We ran rev-vdW-DF2 on the band of the O-H stretch of weakly hydrogen-bonded OH bonded to Si (one mode per cell) at the reacting site before the step Hf-O-H* + SiMe3(NMe2) → Hf-O-SiMe3* + HNMe2 (earlier: HfCl4 binds at O-H and loses Cl as HCl, then H2O replaces the grafted group's Cl with OH, releasing HCl (three times)) on hydroxylated (101) face of α-cristobalite SiO2 with 4.9 OH nm⁻² present as single silanols (A_cell = 1.6 nm²) (remark: not checked against measurements) and found that its infrared intensity I⊥ (per cell, field perpendicular to the surface plane) is 14 km/mol.